Calculated properties

[PBEsol] Pca2₁ Hf0.5Zr0.5O2 with 6.25% Ca on cation sites, compensated by vacancies on 3.12% of O sites, stress-free, one quasi-random Hf15Zr15Ca2O62 cell: direction-averaged clamped-strain static permittivity = 24.1, ε_11^S (static, a = long axis) = 21.1, static dielectric constant along b at fixed strain = 25.0, static k value along the polar c axis at fixed strain = 26.1
[r²SCAN+rVV10] tetragonal (P42/nmc) Hf0.5Zr0.5O2 with Sr on 3.12% of the cation sites and compensating vacancies on 1.56% of the O sites, clamped to the polar phase's (001) plane at +1% biaxial strain, in its own lowest orientation, one quasi-random Zr16Hf15SrO63 cell (remark: this method missed its lab check; the tetragonal cell is distorted, and is tetragonal only on average): direction-averaged clamped-strain static permittivity = 36.9, out-of-plane static permittivity at fixed strain, fourfold axis in plane = 51.1, smallest eigenvalue of the static ε_r tensor at zero strain change = 18.8, intermediate principal static κ at fixed strain = 33.8, largest principal static ε_r at constant strain = 58.0
[r²SCAN+rVV10] Al-doped monoclinic Hf0.5Zr0.5O2 (P21/c) with Al on 6.25% of cation sites and charge-compensating vacancies on 1.56% of O sites, clamped to the polar phase's (001) plane at -3% biaxial strain, in its own lowest orientation, one quasi-random Hf15Zr15Al2O63 cell (remark: not checked against measurements): direction-averaged clamped-strain static permittivity = 17.6, static ε^S_33 in the film frame, long axis along the normal and twofold axis in the plane = 15.2, mean optical dielectric constant = 4.67, smallest eigenvalue of the static ε_r tensor at zero strain change = 14.7, intermediate principal static κ at fixed strain = 18.3, largest principal static ε_r at constant strain = 19.7
[r²SCAN+rVV10 with PBEsol's Born charges and ε∞] rutile-structured TiO2 with 1 gadolinium substituted for titanium and 1 interstitially incorporated hydrogen per 8 formula units, lowest arrangement found, stress-free, space group P1, the ideal rutile cell's axes a ≤ b, single domain at 0 K and fixed strain (remark: this method missed its lab check; the cell is polar, so this may be a frozen ferroelectric's response; undoped rutile TiO2 comes out much too soft): mean static dielectric constant ε_0 = 60.2, static dielectric constant along a = 53.7, static permittivity in the b direction = 59.8, c-axis static dielectric constant = 66.9
[PBEsol] Ge-substituted ZrO2 with the tetragonal P42/nmc structure and an Ge cation fraction of 6.25%, clamped to the polar phase's (001) plane at +1% biaxial strain, in its own lowest orientation, one quasi-random Zr30Ge2O64 cell (remark: the same calculation in r2SCAN+rVV10 missed its lab check; the tetragonal cell is distorted, and is tetragonal only on average): direction-averaged clamped-strain static permittivity = 32.0, out-of-plane static permittivity at fixed strain, fourfold axis in plane = 38.6, smallest eigenvalue of the static ε_r tensor at zero strain change = 19.8, intermediate principal static κ at fixed strain = 35.5, largest principal static ε_r at constant strain = 40.7
[PBEsol] tetragonal (P42/nmc) ZrO2:Mg with Mg at a cation-site fraction of 3.12% and compensating V_O at an O-site fraction of 1.56%, clamped to the polar phase's (111) plane at -1% biaxial strain, in its own lowest orientation, one quasi-random Zr31MgO63 cell (remark: the same calculation in r2SCAN+rVV10 missed its lab check): direction-averaged clamped-strain static permittivity = 52.7, zero-frequency out-of-plane permittivity, strain-clamped, with the fourfold axis roughly 55° from the film normal = 66.5, smallest eigenvalue of the static ε_r tensor at zero strain change = 20.5, intermediate principal static κ at fixed strain = 49.7, largest principal static ε_r at constant strain = 87.9
[PBEsol] perovskite compound CaHfO3, (001) film at -1% biaxial strain, space group P21/m, pseudocubic axes a ≤ b, single domain at 0 K and fixed strain (remark: not checked against measurements): mean static dielectric constant ε_0 = 28.5, static relative permittivity along the film normal = 27.3, static dielectric constant along a = 22.3, static permittivity in the b direction = 35.9, c-axis static dielectric constant = 27.3
[r²SCAN+rVV10] tetragonal (P42/nmc) Hf0.25Zr0.75O2 with Sr on 3.12% of the cation sites and compensating vacancies on 1.56% of the O sites, stress-free, one quasi-random Zr24Hf7SrO63 cell (remark: this method missed its lab check; the tetragonal cell is distorted, and is tetragonal only on average): direction-averaged clamped-strain static permittivity = 37.5, smallest eigenvalue of the static ε_r tensor at zero strain change = 27.5, intermediate principal static κ at fixed strain = 41.8, largest principal static ε_r at constant strain = 43.3
[LDA] tetragonal (P42/nmc) ZrO2:In with In at a cation-site fraction of 6.25% and compensating V_O at an O-site fraction of 1.56%, stress-free, one quasi-random Zr30In2O63 cell (remark: the same calculation in r2SCAN+rVV10 missed its lab check): direction-averaged clamped-strain static permittivity = 39.3, smallest eigenvalue of the static ε_r tensor at zero strain change = 21.2, intermediate principal static κ at fixed strain = 47.9, largest principal static ε_r at constant strain = 48.9
[LDA] monoclinic (P21/c) ZrO2 with Gd on 6.25% of the cation sites and compensating vacancies on 1.56% of the O sites, clamped to the polar phase's (001) plane at +1% biaxial strain, in its own lowest orientation, one quasi-random Zr30Gd2O63 cell (remark: not checked against measurements): direction-averaged clamped-strain static permittivity = 19.6, static ε^S_33 in the film frame, long axis along the normal and twofold axis in the plane = 16.4, mean optical dielectric constant = 5.22, smallest eigenvalue of the static ε_r tensor at zero strain change = 16.2, intermediate principal static κ at fixed strain = 20.7, largest principal static ε_r at constant strain = 21.9
[r²SCAN+rVV10] tetragonal (P42/nmc) Hf0.5Zr0.5O2:Sc with Sc at a cation-site fraction of 6.25% and compensating V_O at an O-site fraction of 1.56%, clamped to the polar phase's (111) plane at +1% biaxial strain, in its own lowest orientation, one quasi-random Hf15Zr15Sc2O63 cell (remark: this method missed its lab check; the tetragonal cell is distorted, and is tetragonal only on average; functionals disagree widely): direction-averaged clamped-strain static permittivity = 40.2, zero-frequency out-of-plane permittivity, strain-clamped, with the fourfold axis roughly 55° from the film normal = 30.8, smallest eigenvalue of the static ε_r tensor at zero strain change = 19.0, intermediate principal static κ at fixed strain = 37.9, largest principal static ε_r at constant strain = 63.6
[r²SCAN+rVV10] ZrO2 with the monoclinic P21/c structure and dual cation substitution by Si (6.25%) and Ce (6.25%), stress-free, one quasi-random Zr28Si2Ce2O64 cell (remark: the monoclinic phase is strongly distorted): direction-averaged clamped-strain static permittivity = 20.1, smallest eigenvalue of the static ε_r tensor at zero strain change = 17.3, intermediate principal static κ at fixed strain = 20.0, largest principal static ε_r at constant strain = 22.9